Simulation summary

Calculations on Hf2Pd (space group I4/mmm) (+1% biaxial strain in the (001) plane) with SevenNet-0 (machine-learned potential) yield a strain energy Es of 1.527 meV per atom and an average of the two in-plane principal stresses (tension taken as positive) of 1.266 GPa.
With PBEsol, we obtain for rock salt lead(II) selenide (space group Fm-3m) (-3% strain applied along the [001] axis) a min. optical phonon freq. at Γ (imag. as negative) of 47.68 cm^-1.